DFT results

r2SCAN predicts that the (1 0 0) facet of TiVO<sub>4</sub> in Pmn2<sub>1</sub>, no. 31 (slab thickness = 5.8 Å) has a calculated energy gap of 0.3 eV.